According to r²SCAN, NaIrO3 in R-3 has a net magnetization of 0.00 Bohr magnetons per atom. At the r2SCAN+rVV10 level, Pb2Ti3O8 in C2/m shows a net magnetization of 0.00 Bohr magnetons per atom.